r2SCAN meta-GGA gives Ag1 Mn1 S2 in P6₃/mmc, #194 (remark: doubtful: it relaxed to a cell whose proportions differ from the given one's by over 8%) a V/N of 20 Å3/atom.